First-principles data

Crystal & System & Functional & Remark & Result \\
\hline
Mo(CO)6 adsorbed on amorphous Si2N2O with 1.7 NH2, 3.4 OH and 3.4 NH per nm² & coverage 0.85 per nm², intact & r2SCAN+rVV10 & one small patch, and a learned potential made the glass; the surface is metastable, as it has a lower form & shortest nonbonded distance from O of the adsorbed species to Si of the substrate surface 3.18 Å \\
acetylacetone (enol) adsorbed on Si(100)-(2×1), with one F on each dimer atom & coverage 0.85 per nm², intact & r2SCAN+rVV10 & - & shortest nonbonded distance from O of the adsorbed species to Si of the substrate surface 3.19 Å; largest Δd(O-H) on adsorption -0.017 Å; largest Δd(C-O) on adsorption 0.015 Å; largest Δd(C-H) on adsorption -0.010 Å \\